DFT results

We ran DFT-LDA on 6L WSe2 (AbA/BcB/CaC/AbA/BcB/AbA) (stacking order: bottom → top, anions: uppercase) (remark: not checked against measurements) and found that its E_v vs. top-surface vacuum level is -5.049 eV and its E_CBM − E_vac (top side) is -4.172 eV. When AbC AcB-stacked HfSSe on HfS2, with HfSSe ordered S-Hf-Se from the bottom (site order bottom to top, uppercase = anion, coherently strained layers) is calculated with optB86b-vdW (remark: not checked against measurements), the E_v vs. top-surface vacuum level is -5.784 eV and the E_CBM − E_vac (top side) is -5.239 eV. We ran rev-vdW-DF2 with spin-orbit coupling on a bilayer of α-In2Se3-type In2S3 (fourfold side up) on α-In2Se3-type In2S3 (fourfold side down) in AbBcA BaCcB stacking (at +4% biaxial strain, sites lettered from the bottom, anions in capitals) (remark: not checked against measurements) and found that its energy of the top of the valence band measured from the vacuum level on the upper side, at 0.46 of the distance from Γ to K is -5.567 eV, its layer-projected weight of the valence band maximum (VBM) on layer 1 from the bottom is 50 %, its layer-projected weight of the valence band maximum (VBM) on layer 2 from the bottom is 50 %, its zone-center conduction-band minimum (CBM) measured from the upper-surface vacuum level is -5.163 eV, its CBM weight on layer 1 from the bottom is 54 % and its CBM weight on layer 2 from the bottom is 46 %. We ran r2SCAN+rVV10 on In2SSe (GaSe structure) bilayer, AbbA CbbC, layers ordered S-In-In-Se then Se-In-In-S going up (stacking order: bottom → top, anions: uppercase) (remark: not checked against measurements) and found that its energy of the top of the valence band measured from the vacuum level on the upper side, at 0.22 of the distance from Γ to K is -6.229 eV, its layer-projected weight of the valence band maximum (VBM) on layer 1 from the bottom is 50 %, its layer-projected weight of the valence band maximum (VBM) on layer 2 from the bottom is 50 %, its zone-center conduction-band minimum (CBM) measured from the upper-surface vacuum level is -4.590 eV, its CBM weight on layer 1 from the bottom is 50 % and its CBM weight on layer 2 from the bottom is 50 %. When a bilayer of H-WSTe (S-W-Te from the bottom) in AbA CaC stacking (stacking order: bottom → top, anions: uppercase) is calculated with rev-vdW-DF2 (remark: not checked against measurements; rough, as the gap is nearly or fully closed), the E_v vs. top-surface vacuum level is -3.313 eV and the E_CBM − E_vac (top side) is -3.267 eV. When a stack of 6 WS2 monolayers in AbA BcB CaC BcB CaC BcB order (stacking order: bottom → top, anions: uppercase) is calculated with r2SCAN+rVV10 (remark: not checked against measurements), the Γ-point valence band edge referenced to the upper vacuum level is -5.278 eV, the layer-projected weight of the valence band maximum (VBM) on layer 1 from the bottom is 2 %, the layer-projected weight of the valence band maximum (VBM) on layer 2 from the bottom is 14 %, the layer-projected weight of the valence band maximum (VBM) on layer 3 from the bottom is 31 %, the layer-projected weight of the valence band maximum (VBM) on layer 4 from the bottom is 30 % and the layer-projected weight of the valence band maximum (VBM) on layer 5 from the bottom is 20 %. We ran r2SCAN meta-GGA on an SnS-type monolayer of SiGeTe2 (Si and Te above, Ge and Te below) (relaxed from a polar start) (remark: not checked against measurements; another form is lower than the polar one) and found that its E_v vs. top-surface vacuum level is -4.189 eV and its E_CBM − E_vac (top side) is -3.437 eV. We ran HSE06 on r2SCAN+rVV10 geometries on a bilayer of GaSe-type GaInS2 (S-In-Ga-S from the bottom) on PtSe2 in AbC BaaB stacking (site order bottom to top, uppercase = anion, coherently strained layers) (remark: not checked against measurements) and found that its Γ-point valence band edge referenced to the upper vacuum level is -5.674 eV, its layer-projected weight of the valence band maximum (VBM) on layer 1 from the bottom is 100 %, its layer-projected weight of the valence band maximum (VBM) on layer 2 from the bottom is 0.00 %, its energy of the conduction band bottom at 0.44 of the Γ-to-M distance, measured from the vacuum level above is -3.715 eV, its CBM weight on layer 1 from the bottom is 95 % and its CBM weight on layer 2 from the bottom is 5 %. When a SnSSe (S-Sn-Se from the bottom) on SnS2 bilayer in AbC BcA stacking (site order bottom to top, uppercase = anion, coherently strained layers) is calculated with rev-vdW-DF2 with spin-orbit coupling (remark: not checked against measurements), the Γ-point valence band edge referenced to the upper vacuum level is -5.902 eV, the layer-projected weight of the valence band maximum (VBM) on layer 1 from the bottom is 0.00 %, the layer-projected weight of the valence band maximum (VBM) on layer 2 from the bottom is 100 %, the conduction band minimum at M relative to the top vacuum level is -5.429 eV, the CBM weight on layer 1 from the bottom is 40 % and the CBM weight on layer 2 from the bottom is 60 %. When an AbC BaC-stacked antiparallel heterobilayer of MgBr2 on HfSe2 (site order bottom to top, uppercase = anion, coherently strained layers) is calculated with rev-vdW-DF2 with spin-orbit coupling (remark: not checked against measurements), the Γ-point valence band edge referenced to the upper vacuum level is -5.480 eV, the layer-projected weight of the valence band maximum (VBM) on layer 1 from the bottom is 100 %, the layer-projected weight of the valence band maximum (VBM) on layer 2 from the bottom is 0.00 %, the conduction band minimum at M relative to the top vacuum level is -5.059 eV, the CBM weight on layer 1 from the bottom is 100 % and the CBM weight on layer 2 from the bottom is 0.00 %. We ran rev-vdW-DF2 with spin-orbit coupling on an AbC BaC-stacked antiparallel heterobilayer of MgBr2 on ZrSe2 (site order bottom to top, uppercase = anion, coherently strained layers) (remark: not checked against measurements) and found that its Γ-point valence band edge referenced to the upper vacuum level is -5.551 eV, its layer-projected weight of the valence band maximum (VBM) on layer 1 from the bottom is 100 %, its layer-projected weight of the valence band maximum (VBM) on layer 2 from the bottom is 0.00 %, its conduction band minimum at M relative to the top vacuum level is -5.227 eV, its CBM weight on layer 1 from the bottom is 100 % and its CBM weight on layer 2 from the bottom is 0.00 %. We ran DFT-LDA on a bilayer of GaSe-type Ga2SSe (S-Ga-Ga-Se from the bottom) on SnS2 in AbC AbbA stacking (site order bottom to top, uppercase = anion, coherently strained layers) (remark: not checked against measurements) and found that its E_v vs. top-surface vacuum level is -5.944 eV and its E_CBM − E_vac (top side) is -5.126 eV. We ran optB86b-vdW on a bilayer of GaSe-type GaInS2 (S-In-Ga-S from the bottom) on GaSe-type GaInS2 (S-Ga-In-S from the bottom) in AbbA BaaB stacking (stacking order: bottom → top, anions: uppercase) (remark: not checked against measurements) and found that its E_v vs. top-surface vacuum level is -6.066 eV and its E_CBM − E_vac (top side) is -4.564 eV. When a parallel bilayer of H-WTe2 on SnS2 in AbC BcB stacking (site order bottom to top, uppercase = anion, coherently strained layers) is calculated with rev-vdW-DF2 with spin-orbit coupling (remark: not checked against measurements; rough, as the gap is nearly or fully closed), the valence band edge E_v(K) relative to the vacuum above the top surface is -4.708 eV, the layer-projected weight of the valence band maximum (VBM) on layer 1 from the bottom is 0.00 %, the layer-projected weight of the valence band maximum (VBM) on layer 2 from the bottom is 100 %, the conduction band minimum at M relative to the top vacuum level is -4.905 eV, the CBM weight on layer 1 from the bottom is 92 % and the CBM weight on layer 2 from the bottom is 8 %. We ran rev-vdW-DF2 with spin-orbit coupling on a bilayer of GaSe-type GaInS2 (S-In-Ga-S from the bottom) on SnSe2 in AbC AbbA stacking (site order bottom to top, uppercase = anion, coherently strained layers) (remark: not checked against measurements) and found that its Γ-point valence band edge referenced to the upper vacuum level is -5.685 eV, its layer-projected weight of the valence band maximum (VBM) on layer 1 from the bottom is 100 %, its layer-projected weight of the valence band maximum (VBM) on layer 2 from the bottom is 0.00 %, its conduction band minimum at M relative to the top vacuum level is -5.112 eV, its CBM weight on layer 1 from the bottom is 95 % and its CBM weight on layer 2 from the bottom is 5 %. When an antiparallel bilayer of GaSe-type GaTe in AbbA BaaB stacking (sites lettered from the bottom, anions in capitals) is calculated with HSE06 on r2SCAN+rVV10 geometries (remark: not checked against measurements), the energy of the top of the valence band measured from the vacuum level on the upper side, at 0.12 of the distance from Γ to K is -5.344 eV, the layer-projected weight of the valence band maximum (VBM) on layer 1 from the bottom is 50 %, the layer-projected weight of the valence band maximum (VBM) on layer 2 from the bottom is 50 %, the conduction band minimum at M relative to the top vacuum level is -3.760 eV, the CBM weight on layer 1 from the bottom is 50 % and the CBM weight on layer 2 from the bottom is 50 %. We ran HSE06 on r2SCAN+rVV10 geometries on an antiparallel bilayer of MgBr2 in AbC AcB stacking (sites lettered from the bottom, anions in capitals) (remark: not checked against measurements) and found that its Γ-point valence band edge referenced to the upper vacuum level is -8.163 eV, its layer-projected weight of the valence band maximum (VBM) on layer 1 from the bottom is 46 %, its layer-projected weight of the valence band maximum (VBM) on layer 2 from the bottom is 54 %, its zone-center conduction-band minimum (CBM) measured from the upper-surface vacuum level is -2.246 eV, its CBM weight on layer 1 from the bottom is 51 % and its CBM weight on layer 2 from the bottom is 49 %. When bilayer ZnBr2 on ZrSe2 (CdI2-type, parallel, AbC AbC) (site order bottom to top, uppercase = anion, coherently strained layers) is calculated with rev-vdW-DF2 with spin-orbit coupling (remark: not checked against measurements), the Γ-point valence band edge referenced to the upper vacuum level is -5.459 eV, the layer-projected weight of the valence band maximum (VBM) on layer 1 from the bottom is 100 %, the layer-projected weight of the valence band maximum (VBM) on layer 2 from the bottom is 0.00 %, the conduction band minimum at M relative to the top vacuum level is -5.241 eV, the CBM weight on layer 1 from the bottom is 99 % and the CBM weight on layer 2 from the bottom is 1 %. When a bilayer of α-In2Se3-type Al2Se3 (fourfold side down) on α-In2Se3-type Al2Se3 (fourfold side up) in AcBbA CbBaC stacking (sites lettered from the bottom, anions in capitals) is calculated with rev-vdW-DF2 (remark: not checked against measurements), the E_v vs. top-surface vacuum level is -6.631 eV and the E_CBM − E_vac (top side) is -5.077 eV. We ran optB86b-vdW on a ZrS2-supported HfSSe layer (Se-Hf-S bottom to top) in AbC AbC registry (site order bottom to top, uppercase = anion, coherently strained layers) (remark: not checked against measurements) and found that its E_v vs. top-surface vacuum level is -5.865 eV and its E_CBM − E_vac (top side) is -5.409 eV. We ran HSE06 on r2SCAN+rVV10 geometries on a bilayer of HfSSe (S-Hf-Se from the bottom) on HfSSe (Se-Hf-S from the bottom) in AcB CaB stacking (stacking order: bottom → top, anions: uppercase) (remark: not checked against measurements) and found that its Γ-point valence band edge referenced to the upper vacuum level is -6.358 eV, its layer-projected weight of the valence band maximum (VBM) on layer 1 from the bottom is 46 %, its layer-projected weight of the valence band maximum (VBM) on layer 2 from the bottom is 54 %, its conduction band minimum at M relative to the top vacuum level is -4.876 eV, its CBM weight on layer 1 from the bottom is 54 % and its CBM weight on layer 2 from the bottom is 46 %. When an α-In2Se3-type monolayer of Al2SeTe2 (Se-Al-Te-Al-Te from the bottom) (relaxed from a polar start, fourfold metal below and sixfold above) is calculated with DFT-LDA (remark: not checked against measurements; rough, as the gap is nearly or fully closed; another form is lower than the polar one), the E_v vs. top-surface vacuum level is -5.384 eV and the E_CBM − E_vac (top side) is -5.275 eV. When AbC AcB-stacked ZrSSe on PtSe2, with ZrSSe ordered Se-Zr-S from the bottom (site order bottom to top, uppercase = anion, coherently strained layers) is calculated with DFT-LDA (remark: not checked against measurements; rough, as the gap is nearly or fully closed), the E_v vs. top-surface vacuum level is -5.498 eV and the E_CBM − E_vac (top side) is -5.393 eV. We ran r2SCAN+rVV10 on two-layer GeI2 in parallel orientation (bottom layer AbC, top layer BcA) (stacking order: bottom → top, anions: uppercase) (remark: not checked against measurements) and found that its energy of the top of the valence band measured from the vacuum level on the upper side, at 0.24 of the distance from Γ to K is -5.964 eV, its layer-projected weight of the valence band maximum (VBM) on layer 1 from the bottom is 50 %, its layer-projected weight of the valence band maximum (VBM) on layer 2 from the bottom is 50 %, its zone-center conduction-band minimum (CBM) measured from the upper-surface vacuum level is -3.641 eV, its CBM weight on layer 1 from the bottom is 50 % and its CBM weight on layer 2 from the bottom is 50 %. When an NbOI2-type monolayer of NbOI2 (at -1% biaxial strain, relaxed from a polar start) is calculated with DFT-LDA (remark: not checked against measurements; it has no polar well), the E_v vs. top-surface vacuum level is -5.372 eV and the E_CBM − E_vac (top side) is -4.756 eV. We ran rev-vdW-DF2 with spin-orbit coupling on a bilayer of GaSe-type Ga2SSe (Se-Ga-Ga-S from the bottom) on HfS2 in AbC AccA stacking (site order bottom to top, uppercase = anion, coherently strained layers) (remark: not checked against measurements) and found that its Γ-point valence band edge referenced to the upper vacuum level is -6.201 eV, its layer-projected weight of the valence band maximum (VBM) on layer 1 from the bottom is 1 %, its layer-projected weight of the valence band maximum (VBM) on layer 2 from the bottom is 99 %, its conduction band minimum at M relative to the top vacuum level is -5.511 eV, its CBM weight on layer 1 from the bottom is 100 % and its CBM weight on layer 2 from the bottom is 0.00 %. When a bilayer of MoSiGeN4 (N-Si-N-Mo-N-Ge-N from the bottom) on MoSi2N4 in AbBcBbA CbBaBbC stacking (sites lettered from the bottom, anions in capitals, strained to a common lattice) is calculated with HSE06 on r2SCAN+rVV10 geometries (remark: not checked against measurements), the Γ-point valence band edge referenced to the upper vacuum level is -6.307 eV, the layer-projected weight of the valence band maximum (VBM) on layer 1 from the bottom is 20 %, the layer-projected weight of the valence band maximum (VBM) on layer 2 from the bottom is 80 %, the K-valley conduction band edge E_c relative to the vacuum level on the upper side is -4.212 eV, the CBM weight on layer 1 from the bottom is 0.00 % and the CBM weight on layer 2 from the bottom is 100 %. We ran r2SCAN+rVV10 on AlS/PtS2 bilayer with AlS in the GaSe structure on top, antiparallel, AbC BaaB stacking (site order bottom to top, uppercase = anion, coherently strained layers) (remark: not checked against measurements) and found that its energy of the top of the valence band measured from the vacuum level on the upper side, at 0.27 of the distance from Γ to K is -6.188 eV, its layer-projected weight of the valence band maximum (VBM) on layer 1 from the bottom is 52 %, its layer-projected weight of the valence band maximum (VBM) on layer 2 from the bottom is 48 %, its energy of the conduction band bottom at 0.46 of the Γ-to-M distance, measured from the vacuum level above is -4.494 eV, its CBM weight on layer 1 from the bottom is 98 % and its CBM weight on layer 2 from the bottom is 2 %. When the AbA–BcB stacking of bilayer WSSe with its Se-W-S sheets in Se-to-Se contact (compressive normal stress of 1 GPa across the layers, letters run bottom to top, capital letters denote anions) is calculated with HSE06 on r2SCAN+rVV10 geometries (remark: not checked against measurements), the Γ-point valence band edge referenced to the upper vacuum level is -6.022 eV, the layer-projected weight of the valence band maximum (VBM) on layer 1 from the bottom is 45 %, the layer-projected weight of the valence band maximum (VBM) on layer 2 from the bottom is 55 %, the K-valley conduction band edge E_c relative to the vacuum level on the upper side is -4.059 eV, the CBM weight on layer 1 from the bottom is 100 % and the CBM weight on layer 2 from the bottom is 0.00 %. We ran r2SCAN+rVV10 on a bilayer of GaSe-type Ga2SSe (Se-Ga-Ga-S from the bottom) on GaSe-type Ga2SSe (S-Ga-Ga-Se from the bottom) in AbbA BccB stacking (sites lettered from the bottom, anions in capitals) (remark: not checked against measurements) and found that its energy of the top of the valence band measured from the vacuum level on the upper side, at 0.17 of the distance from Γ to K is -6.075 eV, its layer-projected weight of the valence band maximum (VBM) on layer 1 from the bottom is 49 %, its layer-projected weight of the valence band maximum (VBM) on layer 2 from the bottom is 51 %, its conduction band minimum at M relative to the top vacuum level is -3.853 eV, its CBM weight on layer 1 from the bottom is 54 % and its CBM weight on layer 2 from the bottom is 46 %. When one monolayer of SnSiS2 in the SnS structure type, oriented with Si,S above and Sn,S below (structure relaxed starting from a polar configuration) is calculated with DFT (PBEsol) (remark: not checked against measurements; another form is lower than the polar one), the E_v vs. top-surface vacuum level is -5.347 eV and the E_CBM − E_vac (top side) is -4.611 eV. When a bilayer of SnSSe (S-Sn-Se from the bottom) in AbC AcB stacking (stacking order: bottom → top, anions: uppercase) is calculated with rev-vdW-DF2 with spin-orbit coupling (remark: not checked against measurements), the Γ-point valence band edge referenced to the upper vacuum level is -5.797 eV, the layer-projected weight of the valence band maximum (VBM) on layer 1 from the bottom is 99 %, the layer-projected weight of the valence band maximum (VBM) on layer 2 from the bottom is 1 %, the conduction band minimum at M relative to the top vacuum level is -5.358 eV, the CBM weight on layer 1 from the bottom is 14 % and the CBM weight on layer 2 from the bottom is 86 %.